We ran r2SCAN+U on F12 Fr2 K1 Mo3 (R-3m) and found that its energy above the ground-state hull is 6 meV atom⁻¹, its ρ_calc is 4.82 g/cm^3 and its formation energy with SOC is -2.904 eV/atom.
We ran HSE06 on C10H10S8 (P-1) and found that its calculated band gap is 2.6 eV.
We ran r²SCAN on Ge2 Pd8 Se1 (C2/m) and found that its CIELAB lightness L* is 78, its CIELAB a* is 2, its CIE b* is 4 and its chroma in the CIE L*a*b* colour space is 4.
We ran r²SCAN on YCo4B (P6/mmm) and found that its formation energy from the elements is -0.2 eV/atom.